Computed values

AlP (F-43m), temperature: 300 / Boltzmann equation in PET-MAD, on a structure that the potential relaxed and DFT didn't / wave-like tunneling fraction of κ_L at 300 K from the Boltzmann transport equation with a machine learning potential 0.58 % / four-phonon scattering fraction for heat-carrying phonons at 300 K (BTE, MLIP) 10.3 % / cutoff MFP giving half of the total lattice thermal conductivity at 300 K by the BTE with a machine-learned force field 184.9 nm / lattice thermal conductivity κ_a at 300 K (Boltzmann transport, ML potential) 111.84 W/(m K) / lattice contribution to the thermal conductivity along b at 300 K (Boltzmann transport, ML interatomic potential) 111.84 W/(m K) / lattice thermal conductivity along the c axis at 300 K (BTE, MLIP) 111.84 W/(m K) [experimental value: thermal conductivity = 92 W/(m K) (sphalerite, 300 K), thermal conductivity = 90 W/(m K) (zincblende, 298 K)]